{"compound": "low quartz (silica)", "system": "S–H complex (S_O–H_i), net spin 0 μB at charge +1 and 1 μB at charge 0, in a metastable form at charge 0", "method": "r2SCAN + one-dimensional multiphonon theory with HSE06 coupling", "remark": "one charge is never the lowest (negative U); one vibration describes it poorly; from an extrapolated curve; such values missed their lab check badly, and real capture can be far faster", "direct multiphonon capture cross-section at 300 K (electron capture at charge +1) [cm²]": 2.6e-14}
{"compound": "interstitial O in amorphous InGaZnO4", "system": "at a site where it rests at charge 0 as a peroxide ion, with O bonded to Ga at 1.86 Å, and O bonded to Zn at 2.01 Å, In at 2.15 Å", "method": "HSE06 (relaxed in HSE06)", "remark": "a learned potential made the glass; not checked against measurements, and a related check on crystals missed; one site in one model; includes a lasting rearrangement of the glass; a lower form of another sort isn't counted", "transition level below conduction band (-1/-2) [eV]": 1.74, "transition level above valence band (-1/-2) [eV]": 0.89}
{"compound": "reaction CH3OH* + F* → CH3O* + HF* on Ir(211) precovered with 12.8 F per nm²", "system": "1.09 nm² cell", "method": "harmonic transition-state theory on RPBE//rev-vdW-DF2", "remark": "the layer rearranges into a higher form than its reference, and a lower one may exist; an adsorbed state may be short-lived", "log10 of the backward rate constant in s⁻¹ (300 °C, per site at unit coverages)": 13.1}
{"compound": "V_Ge near the interface of HfO2 over SiO2 on Si0.5Ge0.5(001) biaxially strained to Si", "system": "1.7 Å into the Si0.5Ge0.5 from interface 1, the upper (001) face of Si0.5Ge0.5 against SiO2, at a site bonded to 4 Si", "method": "r2SCAN meta-GGA", "remark": "one site in one model; a nearby site is lower; a lower state of another sort isn't counted; includes a wider rearrangement of the stack; not converged with the cell's size; the same calculation in HSE06 missed its lab check", "effective correlation energy U (charge -1) [eV]": 0.47}
{"compound": "a-GaZnO (Ga:Zn = 1:5)", "system": "Zn atom (bonded to 4 O at 1.92 to 2.00 Å), defect-free, quenched sample 5", "method": "r2SCAN meta-GGA", "remark": "such values missed their lab check; a learned potential made the glass", "quadrupole coupling C_Q of ⁶⁷Zn [MHz]": -12.2, "field-gradient asymmetry η": 0.41}
{"compound": "reaction Al(acac)(CH3)2* → Al(acac)(CH3)* + CH3* on Al/Cu-terminated θ-CuAl2(101)", "system": "acac: acetylacetonate", "method": "rev-vdW-DF2", "remark": "this method puts whole depositions too far uphill", "reaction energy (each species adsorbed separately) [eV]": -0.46}
{"compound": "aqueous-phase rupture of the Si–Ge linkage in SiH(GeH3)2-GeH3, a cluster mimicking SiGe, by HF2⁻ in the presence of NH4⁺", "system": "3 further explicit waters, etchant at 1 mol/L, its parts already together, associative path", "method": "ωB97M-V/SMD//B3LYP-D4", "remark": "this method missed its lab check", "electronic energy of the reactant complex relative to the separated reactants [kJ/mol]": -31.9, "electronic energy of the first transition state relative to the separated reactants (Si-F forms and 2 H transfers) [kJ/mol]": 17.9, "electronic energy of the first intermediate relative to the separated reactants (adduct) [kJ/mol]": 11.3, "electronic energy of the second intermediate relative to the separated reactants (with the bond broken and a new group on the center) [kJ/mol]": 38.7, "electronic energy of the third transition state relative to the separated reactants (H transfer) [kJ/mol]": 46.5, "electronic energy of the product complex relative to the separated reactants [kJ/mol]": -88.8}
{"compound": "clean NbN(100) surface after uptake of 15.5 H atoms/nm²", "system": "removal of one surface atom as NbH(g), 0.78 nm² cell", "method": "RPBE//r2SCAN+rVV10", "remark": "not checked against measurements; a rebuilt layer, which a real surface needn't reach; an upper bound", "removal energy (at the easiest site found, with any ligands taken from the surface) [eV]": 7.39}